Simulation summary

Crystal, Symmetry, System, Theory, Remark, Result
wurtzite ZnO, P63mc, "S on O's site next to a vacancy of O, charge 0", r2SCAN, "such values missed their lab check, which had only other elements", "Zn 2p E_B(defective) − E_B(pristine) in the initial-state picture for an atom 1.2 Å from the defect centre 1.50 eV; Zn 2p E_B(defective) − E_B(pristine) in the initial-state picture for an atom 2.0 Å from the defect centre 0.93 eV; mean initial-state Zn 2p binding energy shift of 2 atoms at 2.8 Å from the defect centre, relative to the pristine crystal 0.49 eV; mean initial-state Zn 2p binding energy shift of 2 atoms at 2.9 Å from the defect centre, relative to the pristine crystal 1.03 eV; Zn 2p E_B(defective) − E_B(pristine) in the initial-state picture for an atom 3.7 Å from the defect centre 0.47 eV"
GaInO₄Zn, #10, "pair made of a tin dopant on a gallium site and an interstitial fluorine atom, ordered rows of gallium and zinc, defect charge 0", r2SCAN, "such values missed their lab check, which had only other elements", "mean initial-state Zn 2p binding energy shift of 2 atoms at 2.6 Å from the defect centre, relative to the pristine crystal -0.20 eV; mean initial-state In 3d binding energy shift of 2 atoms at 3.2 Å from the defect centre, relative to the pristine crystal 0.16 eV; In 3d E_B(defective) − E_B(pristine) in the initial-state picture for an atom 3.9 Å from the defect centre 0.10 eV; Ga 2p E_B(defective) − E_B(pristine) in the initial-state picture for an atom 4.1 Å from the defect centre 0.22 eV"